PET-OMat-S (machine-learned potential) gives Sn2Mn2Tm (space group I4/mmm) an elastic constant C44 of 33.62 GPa and a Poisson's ratio (Hill average) of 0.331.
SevenNet-0 (machine-learned potential) predicts that Sr5Bi2OSe (space group P4/mmm) has an elastic constant C44 of 1.61 GPa, a Poisson's ratio (Hill average) of 0.388, a longitudinal speed of sound in a polycrystal of 2.963 km/s, a transverse speed of sound in a polycrystal of 1.266 km/s and an elastic Debye temperature of 133.4 K.
MACE-MPA-0 (machine-learned potential) predicts that SrPdCuGe2 (space group I-4m2) has an elastic constant C44 of 33.40 GPa, a Poisson's ratio (Hill average) of 0.313, a longitudinal speed of sound in a polycrystal of 3.974 km/s, a transverse speed of sound in a polycrystal of 2.074 km/s and an elastic Debye temperature of 255.3 K.
MACE-MPA-0 (machine-learned potential) predicts that Hf4AuCdC2 (space group P-6m2) has an elastic constant C44 of 51.00 GPa, a Poisson's ratio (Hill average) of 0.286, a longitudinal speed of sound in a polycrystal of 3.981 km/s, a transverse speed of sound in a polycrystal of 2.178 km/s and an elastic Debye temperature of 280.8 K.
r2SCAN predicts that manganese(II) carbodiimide (space group P63/mmc) (remark: not the ground state) has an elastic constant C44 of 10.67 GPa, a largest spin moment on one atom of 4.413 μB and a Poisson's ratio (Hill average) of 0.372.
SevenNet-l3i5 (machine-learned potential) gives Ba3OS2 (space group P-3m1) (17% unlike-species pairs, P3m1 ordering) an elastic constant C44 of 29.05 GPa, a highest zone-centre vibration of the computed cell of 282.3 cm⁻¹, an energy relative to the P-3m1 order with 33% unlike pairs of -0.846 meV/atom, a Poisson's ratio (Hill average) of 0.297, a longitudinal speed of sound in a polycrystal of 3.989 km/s and a transverse speed of sound in a polycrystal of 2.143 km/s.
PET-OMat-S (machine-learned potential) predicts that Ga3In4P6Sb (space group R3m) has an elastic constant C44 of 29.39 GPa, a Poisson's ratio (Hill average) of 0.265, a Vickers hardness (empirical estimate) of 4.929 GPa, a longitudinal speed of sound in a polycrystal of 4.725 km/s, a transverse speed of sound in a polycrystal of 2.672 km/s and an elastic Debye temperature of 301.3 K.
SevenNet-l3i5 (machine-learned potential) gives Cu3Au2 (space group R-3m) an elastic constant C44 of 37.79 GPa, a Poisson's ratio (Hill average) of 0.406, a longitudinal speed of sound in a polycrystal of 3.620 km/s, a transverse speed of sound in a polycrystal of 1.444 km/s and an elastic Debye temperature of 199.0 K.
PET-OMAD-S (machine-learned potential) gives Ga5PAs4 (space group R-3m) an elastic constant C44 of 47.01 GPa, a Poisson's ratio (Hill average) of 0.344, a longitudinal speed of sound in a polycrystal of 4.316 km/s, a transverse speed of sound in a polycrystal of 2.105 km/s and an elastic Debye temperature of 267.6 K.
MACE-MPA-0+D3(BJ) (machine-learned potential) gives lithium rhenate(VII) (space group I41cd) an elastic constant C44 of 13.37 GPa, a Poisson's ratio (Hill average) of 0.382, a longitudinal speed of sound in a polycrystal of 2.919 km/s, a transverse speed of sound in a polycrystal of 1.276 km/s and an elastic Debye temperature of 174.1 K.
PET-OMat-S (machine-learned potential) predicts that Bi2Li4Ba (space group R-3m) has an elastic constant C44 of 15.30 GPa, a Poisson's ratio (Hill average) of 0.184, a longitudinal speed of sound in a polycrystal of 3.126 km/s, a transverse speed of sound in a polycrystal of 1.944 km/s and an elastic Debye temperature of 214.2 K.
SevenNet-l3i5 (machine-learned potential) gives RuNi4Al5 (space group P4/mmm) an elastic constant C44 of 60.48 GPa, a Poisson's ratio (Hill average) of 0.367, a longitudinal speed of sound in a polycrystal of 5.993 km/s, a transverse speed of sound in a polycrystal of 2.744 km/s and an elastic Debye temperature of 397.1 K.